Calculations on a Ga atom (neighbours O at 1.80, 1.88 and 1.89 Å; H at 1.61 Å; nearest metal Zn at 2.88 Å; 1.61 Å from the defect) at an O vacancy holding one H (charge +1; as H on metal; the missing O was bonded to 1 In and 2 Ga; nearest metals Ga at 1.8 Å, Ga at 2.0 Å, In at 2.5 Å, In at 3.2 Å and Zn at 3.2 Å) in amorphous phase of InGaZnO₄ (270 K/ps quench) with r2SCAN ΔSCF (remark: not checked against measurements; a learned potential made the glass; includes a lasting rearrangement of the glass; without the cell's charged background, about 0.2 eV higher per unit of positive charge) yield an EB(Ga 2p) − ⟨EB(Ga 2p, defect-free film)⟩ of 0.70 eV. Calculations on the reaction O-SiH3* + H → O-SiH2* + H2 (hydrogen abstraction by a radical; following O-H* + SiH3(NiPr2) → O-SiH3* + HNiPr2; the grafted Si is bonded to one O of the surface) on α-cristobalite SiO₂(101) at a hydroxyl coverage of 4.9 nm⁻² (one OH per silanol Si) (simulation box cross-sectional area: 1.63 nm2) with rev-vdW-DF2//r2SCAN+rVV10 (remark: not checked against measurements; no other adsorption site was searched) yield an energy of adsorption of the unreacted species (exothermic taken as negative) of -0.09 eV.